First-principles data

clean (111) facet of Cu, full inhibitor layer of isopropanol (bound by iPrOH → C3H7O* + ½ H2), grafting density 3.4 molecules/nm², 1.48 nm² simulation cell | r²SCAN+rVV10 | mean oxygen-copper bond length to the surface 2.02 angstrom | average total Bader charge of the largest chemisorbed fragment of a molecule -0.61 e | dipole moment change per cell with respect to the uninhibited surface (positive end outward = positive) 1.32 e Å
OH-terminated wz-CoO(0001), 5.7 bridge-bonded OH per nm², a model for cobalt's native oxide, reaction Ru(PhEt)(Et-chd) → C16H21Ru* + H* (by C-H scission, and then H2O leaves to the gas, taking the surface's OH with it; Ru(PhEt)(Et-chd) = (1-ethyl-1,4-cyclohexadiene)(ethylbenzene)ruthenium), surface cell area 1.40 nm², p = 10 Pa | transition-state theory on HSE06-D3(BJ)//r²SCAN+rVV10 (remark: r2SCAN+rVV10 missed its lab check on sticking probabilities; a lower path may exist; crowded by its periodic images; with estimated vibrations) | log10 of the rate constant from the adsorbed state in s⁻¹ at 250 °C 1.1
hydroxylated monoclinic ZrO2(-111), with 4.5 bridging OH per nm², reaction O-H* + MoCl5 → O-MoCl4* + HCl at a full inhibitor layer of trimethoxy(propyl)silane (bound by Si(nPr)(OMe)3 + H* → SiC5H13O2* + CH4O; 2.3 per nm²), less one molecule per cell,, 1.33 nm² cell, gas at 10 Pa | transition-state theory on r²SCAN+rVV10 (remark: not checked against measurements; other bonds change too; with estimated vibrations) | log10 of net reaction events per site per second at 250 °C, disregarding competing reactions 4.1 | log10 of net reaction events per site per second at 400 °C, disregarding competing reactions 4.1 | log10 of net reaction events per site per second at 550 °C, disregarding competing reactions 4.0
TiN (100), bare, reaction SiH3(NSi2H6) → SiH3* + NSi2H6* at a full inhibitor layer of aniline (bound by aniline → C6H6N* + ½ H2; 4.5 per nm²), less one molecule per cell,, surface cell area 1.78 nm², p = 10 Pa | transition-state theory on rev-vdW-DF2//r²SCAN+rVV10 (remark: not checked against measurements; from a constrained structure, not a true saddle; the top may be a constrained point on the way into the layer; with estimated vibrations) | Arrhenius activation energy E_a with the adsorbed state as initial state, T = 250 °C 0.82 eV | log10 of the rate constant from the adsorbed state in s⁻¹ at 250 °C 8.1 | lg(k_rev/s⁻¹), T = 250 °C 11.9 | log10 of the forward turnover frequency in s⁻¹ at 250 °C, neglecting the reverse reaction 2.3
clean (111) facet of Ir, HfCl4 adsorbed on a full inhibitor layer of (dimethylamino)trimethylsilane (bound by SiMe3(NMe2) → SiC5H14N* + ½ H2; 1.9 per nm²), slab cell with a surface area of 1.59 nm² | optB88-vdW//r²SCAN+rVV10 (remark: not checked against measurements; the inhibitors move aside, over an unknown barrier) | adsorption energy of the intact molecule, negative when bound -0.77 eV
clean (0001) facet of Ru, reaction Ru(tmm)(CO)3 → C7H5O3Ru* + H* (by C-H scission; Ru(tmm)(CO)3 = tricarbonyl(trimethylenemethane)ruthenium) at a full inhibitor layer of dichlorodimethylsilane (bound by SiMe2Cl2 → SiC2H5Cl2* + ½ H2; 2.5 per nm²), surface cell area 1.57 nm², p = 10 Pa | transition-state theory on rev-vdW-DF2//r²SCAN+rVV10 (remark: not checked against measurements; a higher saddle may lie on the way; an unconfirmed saddle; may include the layer's own decomposition; other bonds change too; the true top may be higher; with estimated vibrations) | log10 of the reactive sticking coefficient at 250 °C 0.0
clean (110) facet of W, reaction [C6H5N]H* + AlMe2(OiPr) → [C6H5N]AlMe(OiPr)* + CH4 (AlMe2(OiPr) = isopropoxodimethylaluminium) at a full inhibitor layer of aniline (bound by aniline → C6H6N* + ½ H2; 2.7 per nm²), slab cell with a surface area of 1.48 nm² | r²SCAN+rVV10 | transition-state Bader charge of the reacting N atom -1.48 e | transition-state Bader charge of the reacting H atom 0.31 e | transition-state Bader charge of the reacting Al atom 2.47 e | transition-state Bader charge of the reacting C atom -0.56 e
Si(100)-(2×1), with one NH2 and one H on each dimer, and every NH2 on the same side of the row, HfCl4 adsorbed on a full inhibitor layer of butanethiol (bound by BuSH + NH2* → C4H9S* + NH3; 3.4 per nm²), 1.18 nm² cell, gas at 10 Pa | transition-state theory on rev-vdW-DF2//r²SCAN+rVV10 (remark: not checked against measurements; with estimated vibrations) | log10 θ_eq of the intact molecule at 250 °C, neglecting reactions -6.1
Si0.5Ge0.5(100) with Si-OH and Ge-H on every dimer, zigzagging between the two sides of the row, reaction O-H* + HfCl4 → O-HfCl3* + HCl, slab cell with a surface area of 1.22 nm² | rev-vdW-DF2//r²SCAN+rVV10 (remark: r2SCAN+rVV10 missed its lab check on barriers; one random arrangement of the alloy) | activation energy from the adsorbed state 0.66 eV | apparent activation energy relative to the separated reactants -0.39 eV
hydroxyl-covered (-111) face of monoclinic-phase HfO2 with 2.3 singly coordinated and 2.3 bridging OH species per nm², reaction Ru(tmm)(CO)3 → Ru(tmm)(CO)2* + CO (Ru(tmm)(CO)3 = tricarbonyl(trimethylenemethane)ruthenium), surface cell area 1.31 nm², p = 10 Pa | transition-state theory on r²SCAN+rVV10 (remark: this method missed its lab check on sticking probabilities) | log10 of net reaction events per site per second at 150 °C, disregarding competing reactions -8.0 | log10 of net reaction events per site per second at 250 °C, disregarding competing reactions -6.7 | log10 of net reaction events per site per second at 350 °C, disregarding competing reactions -5.7 | log10 of net reaction events per site per second at 450 °C, disregarding competing reactions -5.0
AlN(0001), with NH2 on three in four of the top Al atoms and NH3 on the rest, carrying the product of Ru(PhEt)(Et-chd) → Ru(PhEt)* + Et-chd, reaction Ru(PhEt)* + H2 → Ru(H2)* + PhEt (with the co-reactant's H-H bond parted), 1.00 nm² cell, gas at 10 Pa | transition-state theory on HSE06-D3(BJ)//r²SCAN+rVV10 (remark: not checked against measurements; a higher saddle may lie on the way; a lower path may exist; includes a rearrangement of the surface; the polar slab has an unscreened field; the precursor's own reaction is doubtful) | log10 of net reaction events per site per second at 150 °C, disregarding competing reactions -6.2 | log10 of net reaction events per site per second at 250 °C, disregarding competing reactions -4.2 | log10 of net reaction events per site per second at 350 °C, disregarding competing reactions -2.8 | log10 of net reaction events per site per second at 450 °C, disregarding competing reactions -1.8
amorphous SiO2 with 4.1×10¹⁴ OH/cm², reaction O-H* + Ru(EtCp)2 → O-Ru(EtCp)* + EtCpH (Ru(EtCp)2 = bis(ethylcyclopentadienyl)ruthenium) at a full inhibitor layer of (dimethylamino)dimethyl(octyl)silane (bound by SiMe2(nOct)(NMe2) + H* → SiC10H23* + C2H7N; 2.8 per nm²), less one molecule per cell,, surface cell area 1.45 nm², p = 10 Pa | transition-state theory on rev-vdW-DF2//r²SCAN+rVV10 (remark: not checked against measurements; one patch of a glass that a learned potential made; the reference layer relaxed to a lower form; the separated products may be too high; the slab has a lower form; with estimated vibrations) | Arrhenius activation energy for product desorption into the gas phase at 250 °C 0.87 eV | log10[k_des(product) (s⁻¹)] at 250 °C 12.1
amorphous Ta2O5 slab with a surface OH density of 4.7 nm⁻² after a single ligand exchange between (NtBu)2(NMe2)2Mo and O-H* giving O-Mo(NtBu)2(NMe2)* and Me2NH, reaction Mo(NtBu)2(NMe2)* + H2 → MoH(NtBu)2* + HNMe2, surface cell area 1.27 nm², p = 10 Pa | transition-state theory on optB88-vdW//r²SCAN+rVV10 (remark: not checked against measurements; one patch of a glass that a learned potential made; the reference surface relaxed to a lower form; the slab has a lower form) | log10 of net reaction events per site per second at 150 °C, disregarding competing reactions -10.9 | log10 of net reaction events per site per second at 250 °C, disregarding competing reactions -8.3 | log10 of net reaction events per site per second at 350 °C, disregarding competing reactions -6.6 | log10 of net reaction events per site per second at 450 °C, disregarding competing reactions -5.4
(0001) facet of hexagonal La2O3 bearing 10.0 hydroxyl (OH) groups per square nanometer, reaction [C4H9S]* + MoO2Cl2 → Cl* + [C4H9S]MoO2Cl at a full inhibitor layer of butanethiol (bound by BuSH + OH* → C4H9S* + H2O; 5.8 per nm²), surface cell area 1.20 nm², p = 10 Pa | transition-state theory on HSE06-D3(BJ)//r²SCAN+rVV10 (remark: not checked against measurements; from a constrained structure, not a true saddle; in the adsorbed product the ligand only bridges to the surface; other bonds change too; the constraint may raise the top; the slab has a lower form; the surface has many forms, and lower ones may exist; with estimated vibrations) | log10 of net reaction events per site per second at 250 °C, disregarding competing reactions -9.1 | log10 of net reaction events per site per second at 400 °C, disregarding competing reactions -7.3 | log10 of net reaction events per site per second at 550 °C, disregarding competing reactions -6.2
clean (0001) facet of Co, reaction [C6H17N2Si]* + Ru(EtCp)2 → EtCp* + [C6H17N2Si]Ru(EtCp)* (Ru(EtCp)2 = bis(ethylcyclopentadienyl)ruthenium) at a full inhibitor layer of bis(dimethylamino)dimethylsilane (bound by SiMe2(NMe2)2 → SiC6H17N2* + ½ H2; 0.7 per nm²), slab cell with a surface area of 1.47 nm² | r²SCAN+rVV10 (remark: not checked against measurements; from a constrained structure, not a true saddle) | activation energy from the adsorbed state 2.45 eV
uncovered WC(0001) terminated by W, reaction MoO2Cl2 → MoO2Cl* + Cl* at a full inhibitor layer of (dimethylamino)trimethylsilane (bound by SiMe3(NMe2) → SiC4H12N* + CH3*; 1.1 per nm²), slab cell with a surface area of 0.88 nm² | r²SCAN+rVV10 (remark: not checked against measurements) | ΔE_rxn (separated reactants → adsorbed products) -4.39 eV
amorphous Al2O3 with 7.2×10¹⁴ OH/cm², reaction WF6 → WF5* + F* at a full inhibitor layer of (dimethylamino)trimethylsilane (bound by SiMe3(NMe2) + H* → SiC3H9* + C2H7N; 2.7 per nm²), slab cell with a surface area of 1.11 nm² | optB88-vdW//r²SCAN+rVV10 (remark: not checked against measurements; one patch of a glass that a learned potential made; the slab has a lower form) | apparent activation energy relative to the separated reactants 0.83 eV | activation energy from the adsorbed state 1.35 eV | ΔE_TS, inhibited minus uninhibited surface, each at its best site 2.13 eV | ΔE_rxn (separated reactants → adsorbed products) 0.63 eV
pristine NiSi(010) in the Pnma setting, where b is the smallest lattice parameter, bis(cyclopentadienyl)ruthenium adsorbed, slab cell with a surface area of 1.13 nm² | r²SCAN+rVV10 (remark: the adsorbed molecule has a nearly broken bond; the slab has a lower form) | change in surface dipole moment per simulation cell upon adsorption (positive when its positive end faces outward) 0.66 e Å | ΔWF upon adsorption -1.06 eV | zero-point energy (ZPE) contribution to the adsorption energy -0.04 eV | entropy of adsorption in the harmonic approximation at 250 °C and 1 bar -178 J/(mol K)
disordered RuO2 layer on Ru(0001), with 3.8 OH per nm² (a model of ruthenium's native oxide), reaction C4H9S* + H2 → BuSH + H* at a full inhibitor layer of butanethiol (bound by BuSH + OH* → C4H9S* + H2O; 3.8 per nm²), surface cell area 1.57 nm², p = 10 Pa | transition-state theory on optB88-vdW//r²SCAN+rVV10 (remark: r2SCAN+rVV10 missed its lab check on layers' densities and losses; a structure isn't fully relaxed; its electronic state is in doubt; one patch of a glass that a learned potential made; other bonds change too) | lg(k_rev/s⁻¹), T = 250 °C 5.5 | Arrhenius activation energy for product desorption into the gas phase at 250 °C 1.80 eV | log10[k_des(product) (s⁻¹)] at 250 °C 1.8
NiAl (110), bare, reaction [C4H9S]* + MoO2Cl2 → Cl* + [C4H9S]MoO2Cl at a full inhibitor layer of butanethiol (bound by BuSH → C4H9S* + ½ H2; 6.5 per nm²), surface cell area 0.92 nm², p = 10 Pa | transition-state theory on r²SCAN+rVV10 (remark: not checked against measurements; a lower path may exist; an inhibitor lifts off the surface, over an unknown barrier; from a constrained structure, not a true saddle; includes a rearrangement of the surface; the top may be a constrained point on the way into the layer; with estimated vibrations) | log10 of net reaction events per site per second at 250 °C, disregarding competing reactions -9.7 | log10 of net reaction events per site per second at 400 °C, disregarding competing reactions -7.8 | log10 of net reaction events per site per second at 550 °C, disregarding competing reactions -6.5
amorphous MoO3 with 4.1 OH per nm² (a model of molybdenum's native oxide), reaction C4H10O3P* + H2 → BuPO3H2 + H* at a full inhibitor layer of butylphosphonic acid (bound by BuPO3H2 + OH* → PC4H10O3* + H2O; 3.4 per nm²), 1.46 nm² cell | rev-vdW-DF2//r²SCAN+rVV10 (remark: r2SCAN+rVV10 missed its lab check on layers' densities and losses; one patch of a glass that a learned potential made; the reference surface relaxed to a lower form) | energy of the separated products relative to the separated reactants 1.80 eV
clean (110) facet of Mo, reaction [C4H9S]* + AlCl3 → Cl* + [C4H9S]AlCl2 at a full inhibitor layer of butanethiol (bound by BuSH → C4H9S* + ½ H2; 5.9 per nm²), slab cell with a surface area of 1.54 nm² | r²SCAN+rVV10 (remark: not checked against measurements) | energy of the separated products relative to the separated reactants 2.01 eV
β-Si3N4(0001) with 6.0 OH and 6.0 NH per nm², carrying the product of O-H* + Mo(PhEt)2 → O-Mo(PhEt)(PhEt·H)*, reaction Mo(PhEt)(PhEt·H)* + H2 → Mo(PhEt·H)(H2)* + PhEt (with the co-reactant's H-H bond parted), slab cell with a surface area of 1.50 nm² | ωB97M-V//r²SCAN+rVV10 (remark: not checked against measurements; a lower path may exist; from a constrained structure, not a true saddle; the products lie above the transition state; the reference surface relaxed to a lower form; the slab has a lower form; the surface rearranged as it relaxed) | activation energy from the adsorbed state 1.18 eV | apparent activation energy relative to the separated reactants 1.09 eV
a-WO3 with 4.1 OH/nm² (W native oxide model), HfCl4 adsorbed on a full inhibitor layer of 3-hexyne (bound by hexyne + H* → C6H11*; 2.7 per nm²), less one molecule per cell,, slab cell with a surface area of 1.46 nm² | transition-state theory on optB88-vdW//r²SCAN+rVV10 (remark: not checked against measurements; one patch of a glass that a learned potential made; the adsorbed precursor has a lower state, perhaps behind a barrier; with estimated vibrations) | activation energy for molecular desorption from the Arrhenius equation at 250 °C 1.00 eV | common logarithm of k_des in s⁻¹ for the molecularly adsorbed species leaving intact at 150 °C 4.7 | common logarithm of k_des in s⁻¹ for the molecularly adsorbed species leaving intact at 250 °C 7.0 | common logarithm of k_des in s⁻¹ for the molecularly adsorbed species leaving intact at 350 °C 8.5